NaO2Br (No. 14), V_O⁰ (4-fold site), 32-atom cell, chemical potentials of the pure elements by DFT (PBEsol) → ΔEf 0.3 eV
TaNbCo2Cu2 (No. 8), Co_Nb⁰ (next to 3 Co, 9 Cu, 1 Nb and 3 Ta), 36-atom cell, chemical potentials of the pure elements by HSE06 hybrid DFT (remark: doubtful: it includes the strain energy of another functional's geometry) → ΔEf -0.2 eV
CoPdO3 (R-3), neutral Co-on-Pd antisite, 40-atom cell, from the pure elements by r2SCAN meta-GGA (remark: doubtful: the cells may be in different spin or electronic states, so their differences needn't come from the stated change) → ΔEf -3.0 eV
CaLa2O4 (No. 227), V_Ca⁰, 28-atom cell, chemical potentials of the pure elements by HSE06 hybrid DFT (remark: doubtful: it includes the strain energy of another functional's geometry) → ΔEf 10.4 eV
K2FeCuC6N6 (No. 2), V_K⁰, 32-atom cell, chemical potentials of the pure elements by MACE-MPA-0 (machine-learned potential) → ΔEf 3.5 eV
HfMoSb (I4/mmm), neutral Mo-on-Sb antisite, 30-atom cell, from the pure elements by DFT (PBEsol) → ΔEf 3.2 eV
Ti4Pd5Zn (No. 123), Zn_Ti⁰ (site 1 of 2), 40-atom cell, chemical potentials of the pure elements by BEEF-vdW (remark: doubtful: it includes the strain energy of another functional's geometry) → ΔEf -0.2 eV
Ca2PtPd3Al4 (No. 115), Pd_Pt⁰, 40-atom cell, chemical potentials of the pure elements by HSE06 hybrid DFT (remark: doubtful: it includes the strain energy of another functional's geometry) → ΔEf 0.5 eV
alpha-UH2O4, V_U⁰, 56-atom cell, chemical potentials of the pure elements by HSE06 hybrid DFT (remark: doubtful: it includes the strain energy of another functional's geometry) → ΔEf 17.2 eV
MgSc14Hf (No. 123), V_Sc⁰ (site 4 of 5), 32-atom cell, chemical potentials of the pure elements by MACE-MPA-0 (machine-learned potential) → ΔEf 1.8 eV
Ta2NbAl9 (No. 139), V_Nb⁰, 48-atom cell, chemical potentials of the pure elements by HSE06 hybrid DFT (remark: doubtful: it includes the strain energy of another functional's geometry) → ΔEf 3.1 eV
MgSc2Au4Al (No. 166), V_Mg⁰, 32-atom cell, chemical potentials of the pure elements by r2SCAN meta-GGA → ΔEf 1.8 eV